Task: estimate the DFT (PBE) result for the ThGeS(001) surface (space group I4/mmm, #139).
Answer: work function 3.95 eV

Q: What does DFT (PBE) give for the Sc2ZrAl(101) surface (space group I4/mmm, #139)?
A: The work function is 3.75 eV.

Task: estimate the r2SCAN+rVV10 result for the HfWAs4(010) surface (space group Cm, #8).
Answer: work function 4.65 eV

Task: estimate the r2SCAN meta-GGA result for the HfTi2(10-11) surface (space group P6/mmm, #191).
Answer: work function 3.93 eV

Q: What does DFT (PBE) give for the (10-12) surface of BaAgGe (space group P63/mmc)?
A: The work function is 3.32 eV.

Task: estimate the DFT (PBE) result for the CaAu(110) surface (space group Pm-3m, #221).
Answer: work function 2.94 eV

Task: estimate the r2SCAN+rVV10 result for the rock salt VN(210) surface.
Answer: work function 3.73 eV
Measurements on VN (Fm-3m) find a work function of 3.56 eV.

Q: What does r2SCAN+rVV10 give for the Th2TlC2Te2(001) surface (space group C2/m, #12)?
A: The work function is 3.65 eV.

Q: What does DFT (PBE) give for the Th2Ga(211) surface (space group I4/mcm, #140)?
A: The work function is 3.47 eV.

Q: What does r2SCAN+rVV10 give for the full-Heusler ScPd2Pb(111) surface?
A: The work function is 4.55 eV.

Q: What does DFT (PBE) give for the β-TaRu(111) surface?
A: The work function is 3.98 eV.

Q: What does DFT (PBE) give for the (111) surface of YMgNi (space group Cmcm) (no spin)?
A: The work function is 3.54 eV.

Task: estimate the r2SCAN meta-GGA result for the (100) surface of γ-Nb4N3 (space group I4/mmm).
Answer: work function 3.10 eV

Task: estimate the DFT (PBE) result for the YZrSb(001) surface (space group P4/nmm, #129).
Answer: work function 2.39 eV

Task: estimate the r2SCAN+rVV10 result for the LaCuPb(0001) surface (space group P6_3/mmc, #194).
Answer: work function 2.13 eV

Q: What does DFT (PBE) give for the (001) surface of Hg7In2Te10 (space group P-4m2)?
A: The work function is 5.13 eV.